Calculated properties

## NbTaTi (space group P3m1)
GAM results
electronic density of states near the Fermi level (within about 0.4 eV): 1.579 states/eV per atom

## NiY2As2 (space group P63/mmc), erbium dopant on an yttrium site, on 1 of 12 sublattice sites
GGA-PBEsol results
electronic density of states near the Fermi level (within about 0.4 eV): 0.460 states/eV per atom
spin polarisation near the Fermi level: -29.83 %
net μ_spin per cell: 2.648 μB
maximum local spin moment: 2.586 μB

## L12 MnPt3 (space group Pm-3m), Pd substituting for Pt, 1 in 24
HSE06 hybrid DFT results
electronic density of states near the Fermi level (within about 0.4 eV): 0.494 states/eV per atom
spin polarisation near the Fermi level: 5.26 %
net μ_spin per cell: 41.26 μB
maximum local spin moment: 4.351 μB

## Ca3Pd9B2Sn (space group P-3m1), zirconium dopant on a calcium site (12-fold site), on 1 of 6 sublattice sites
WC results
electronic density of states near the Fermi level (within about 0.4 eV): 0.353 states/eV per atom

## Co7Rh3 (space group Cm), platinum dopant on a rhodium site (next to 10 Co and 2 Rh), on 1 of 9 sublattice sites
r2SCAN meta-GGA results
electronic density of states near the Fermi level (within about 0.4 eV): 0.816 states/eV per atom
spin polarisation near the Fermi level: -58.02 %
net μ_spin per cell: 45.68 μB
maximum local spin moment: 2.053 μB

## Sr2MgAu3Ga4 (space group P-4m2)
HISS results
electronic density of states near the Fermi level (within about 0.4 eV): 0.394 states/eV per atom

## Pt2La3Ge4 (space group C2/m), lutetium dopant on a lanthanum site (site 2 of 2), 11.1% Lu doping
optB88-vdW results
electronic density of states near the Fermi level (within about 0.4 eV): 0.517 states/eV per atom

## Zn3Cu2Sc3 (space group P-62m), neutral helium interstitial, simulation box of 24 atoms
r²SCAN+D3(BJ)-ATM results
electronic density of states near the Fermi level (within about 0.4 eV): 0.654 states/eV per atom

## MoTa2Zr2C5 (space group Cm)
HSE06 hybrid DFT results
electronic density of states near the Fermi level (within about 0.4 eV): 0.231 states/eV per atom

## In2V3TiC2 (space group P3m1), manganese dopant on a titanium site, on 1 of 4 sublattice sites
mBEEF results
remark: doubtful
electronic density of states near the Fermi level (within about 0.4 eV): 0.572 states/eV per atom
spin polarisation near the Fermi level: -0.46 %
net μ_spin per cell: 3.735 μB
maximum local spin moment: 3.000 μB

## Hf3Ti4C7 (space group R-3m), Ta substituting for Hf (site 2 of 2), 11.1% Ta
GGA-PBEsol results
electronic density of states near the Fermi level (within about 0.4 eV): 0.159 states/eV per atom

## ScRh2Ni (space group P4/mmm), Pt substituting for Ni, 1 in 8
r2SCAN meta-GGA results
electronic density of states near the Fermi level (within about 0.4 eV): 0.968 states/eV per atom

## ScZnGe (space group P63/mmc)
DFT-LDA results
electronic density of states near the Fermi level (within about 0.4 eV): 0.249 states/eV per atom

## molybdenum monophosphide (space group P3m1), aluminum dopant on a molybdenum site, on 1 of 18 sublattice sites
GGA-PBEsol results
electronic density of states near the Fermi level (within about 0.4 eV): 0.400 states/eV per atom

## α-EuB3O6, neutral missing oxygen atom (site 2 of 3), simulation box of 40 atoms
HSE06 hybrid DFT results
electronic density of states near the Fermi level (within about 0.4 eV): 0.126 states/eV per atom
spin polarisation near the Fermi level: 100 %
net μ_spin per cell: 26 μB
maximum local spin moment: 6.525 μB

## Ge4C (space group R-3m), arsenic dopant on a germanium site (site 3 of 4), on 1 of 24 sublattice sites
GGA-PBEsol results
electronic density of states near the Fermi level (within about 0.4 eV): 0.161 states/eV per atom

## AuAg2 (space group P-62m)
r2SCAN meta-GGA results
electronic density of states near the Fermi level (within about 0.4 eV): 0.258 states/eV per atom

## Zr3RhGa5 (space group P31m)
HISS results
electronic density of states near the Fermi level (within about 0.4 eV): 0.291 states/eV per atom

## TiV2Cr (space group P4/mmm)
r2SCAN meta-GGA results
electronic density of states near the Fermi level (within about 0.4 eV): 1.345 states/eV per atom

## Sn2Rh (space group I4/mcm), scandium dopant on a rhodium site, on 1 of 8 sublattice sites
HSE06 hybrid DFT results
electronic density of states near the Fermi level (within about 0.4 eV): 0.361 states/eV per atom

## KV3Sb5 (space group P6/mmm), Bi substituting for Sb (6-fold site), 1 in 15
GGA-PBEsol results
electronic density of states near the Fermi level (within about 0.4 eV): 0.612 states/eV per atom

## Al2Ag2Ba (space group P4/nmm), neutral oxygen interstitial, simulation box of 30 atoms
r2SCAN meta-GGA results
electronic density of states near the Fermi level (within about 0.4 eV): 0.471 states/eV per atom

## C15 Pt2Pu, neutral plutonium-on-platinum antisite, simulation box of 24 atoms
HISS results
electronic density of states near the Fermi level (within about 0.4 eV): 0.385 states/eV per atom
spin polarisation near the Fermi level: 18.05 %
net μ_spin per cell: 47.59 μB
maximum local spin moment: 4.971 μB

## Cu5Sc6Mg (space group Cmmm), neutral scandium-on-copper antisite (site 3 of 3), simulation box of 36 atoms
GGA-PBEsol results
electronic density of states near the Fermi level (within about 0.4 eV): 0.988 states/eV per atom